## kesterite Ag2ZnGeS4, vacancy on the Ag sublattice, Wyckoff 2c, x = 0, y = 0.5, z = 0.25, in the chemical potential limit that most favors the defect
r2SCAN with HSE06 band edges results
formation energy with Fermi level in mid gap: 0.15 eV

## hexagonal Mo2Se3S in P-6m2, vacancy on the Se sublattice, 2g site at (0, 0, 0.31), under growth conditions most favorable to the defect
r2SCAN+rVV10 with HSE06 band edges results
remark: further charges may be stable
formation energy with Fermi level in mid gap: 1.77 eV

## tetragonal MgGa2SiN4 in I-42m, Mg antisite on the Ga site, at the chemical potential limit most favorable to the defect
r2SCAN with HSE06 band edges results
remark: further charges may be stable
formation energy with Fermi level in mid gap: 0.67 eV

## monoclinic TiGeTe6 in C2/m, Se dopant on a Te site, 4i site at (0.37, 0, 0.54), under the growth conditions most favorable for the defect
r2SCAN+rVV10 with HSE06 band edges results
formation energy with Fermi level in mid gap: 0.29 eV

## orthorhombic Zr3O3N2 in Cmcm, interstitial Zr, at the chemical potential limit most favorable to the defect
r2SCAN with HSE06 band edges results
remark: further charges may be stable
formation energy with Fermi level in mid gap: 0.89 eV

## monoclinic bismuth selenide (Bi2Se3) in C2/m, Mg dopant on a Bi site, 4i site at (0.23, 0, 0.7), under the growth conditions most favorable for the defect
r2SCAN+rVV10 with HSE06 band edges results
formation energy with Fermi level in mid gap: 0.41 eV

## rhombohedral Cu6Zn3As4S12 in R3, Zn antisite on the As site, Wyckoff position 9b at (0.16, 0.12, 1.0), most favourable chemical potential limit for the defect
r2SCAN with HSE06 band edges results
formation energy with Fermi level in mid gap: 0.46 eV

## monoclinic lutetium bismuth oxide (LuBiO3) in C2/c, vacancy on the O sublattice, 8f (0.15, 0.04, 0.83), growth conditions giving the lowest defect formation energy
r2SCAN with HSE06 band edges results
remark: further charges may be stable
formation energy with Fermi level in mid gap: 0.70 eV